* trigonal ordered Hf0.5Ti1.5SiC3 [P3m1, trigonal], +2.4% uniaxial strain along [11-20]: B3PW91 calculated energy gap 1.87 eV
* rhombohedral Sc6CSb [R-3, rhombohedral], on the lattice of Ti6CSb: hybrid DFT (HSE06) calculated energy gap 0.00 eV
* tetragonal NiO2 [I4_1/amd, tetragonal]: rev-vdW-DF2 calculated energy gap 0.00 eV
* trigonal NiAgPd2In2 [P3m1, trigonal], -1% biaxial strain in the (11-20) plane: DFT (r2SCAN) calculated energy gap 0.00 eV
* rhombohedral SnGe3Si10 [R3m, rhombohedral]: BLYP calculated energy gap 0.00 eV
* orthorhombic NaCoCl3 [Cmc2_1, orthorhombic]: HSE06+D3(BJ) calculated energy gap 4.20 eV
* orthorhombic ScInSi2O7 [Imma, orthorhombic], -3% biaxial strain in the (001) plane: DFT (r2SCAN) calculated energy gap 3.55 eV
* Ag3CuSe2 [R32], -1.5% biaxial strain in the (11-20) plane, other dimensions held: DFT (r2SCAN) (remark: doubtful: the gap is so narrow that the bands may be crossed or inverted) calculated energy gap 0.11 eV
* tetragonal MgTiRh4Zn2 [P4/mmm, tetragonal]: DFT (PBEsol) calculated energy gap 0.00 eV
* rhombohedral CsK2Au3Sb2 [R-3m, rhombohedral]: HSE12 calculated energy gap 1.70 eV
* rhombohedral OsTlBr6 [R-3m, rhombohedral]: GW (G0W0 from r²SCAN) calculated energy gap 1.52 eV
* InGa6As3Sb4 [R3m], -3% biaxial strain in the (0001) plane: DFT (PBEsol) calculated energy gap 0.00 eV
* hexagonal Ni2B3 [P6_3/mmc, hexagonal]: MS-B86bl calculated energy gap 0.00 eV
* tetragonal NbMoGa6 [P4/mmm, tetragonal], on the lattice of NbMoAl6: PBEsol+DMFT calculated energy gap 0.00 eV
* orthorhombic Cu2CaGeTe4 [Fmm2, orthorhombic]: PBE0-1/3 calculated energy gap 2.40 eV
* tetragonal MnIrCoAl [P4/nmm, tetragonal], +2.4% uniaxial strain along [001]: DFT (PBEsol) calculated energy gap 0.00 eV